DFT results

Task: estimate the EAM (force field) result for D0c Pt₃Al (remark: doubtful).
Answer: volume 15.0 Å³/atom

Q: What does DFT (PBE) give for P substituting for Si (site 6 of 7) in Ge5Si7 (P3m1) (1 in 21)?
A: The lattice constant a is 3.944 Å, the lattice constant c is 19.24 Å, the mean distance from the doped site to its 4 nearest neighbours is 2.400 Å and the change in volume per atom is -0.239 %.

Q: What does DFT (PBE) give for B(C) in magnesite (magnesium carbonate) (25% B doping)?
A: The net spin moment of the cell is 0.998 μB and the largest spin moment on one atom is 0.265 μB.

Task: estimate the DFT (PBE) result for V(As)⁰ in Mg₆As₂BiSb (Fmm2, #42) (30 atoms per supercell) (remark: doubtful: the moment doesn't fit the electron count, so bands are partly filled on this k-mesh).
Answer: theoretical gap between filled and empty levels 0.000 eV